Simulation summary

Task: estimate the PBEsol on r²SCAN geometries result for Ti on Si's site (2.6 Å into the amorphous SiO2 from the electrode's outer plane; nearest its centre are Ti at 0.0 Å, O at 1.8 Å and O at 1.8 Å) in a stack of amorphous SiO$_{2}$ sandwiched between Ru(0001) electrodes with 1.1 additional O atoms/nm² (remark: atoms' shifts narrowly missed their lab check; one small model of the interface).
Answer: initial-state contribution to the defect-induced Ru 3d binding-energy shift of an atom 4.1 Å from the defect's center 0.06 eV, defect-induced ΔE$_{B}$(O 1s) (initial state, one atom 4.2 Å from the defect center, lower of 2 distinct values there) -0.21 eV, initial-state ΔBE(O 1s) due to the defect (single atom, higher ΔBE of 2 site types 4.2 Å from defect center) -0.11 eV and initial-state contribution to the defect-induced Ru 3d binding-energy shift of an atom 4.3 Å from the defect's center -0.03 eV